Calculated properties

formula	case	functional	shortest F-Al distance [Å]	Bader charge of the F solute [e]	expansion normal to the boundary, relative to the clean one [Å]
F interstitial at the Σ3 (112)[1-10] symmetric tilt grain boundary of CsCl-type RuAl	GB solute coverage = 1.15 atoms nm⁻²	r2SCAN	1.77	-0.99	0.07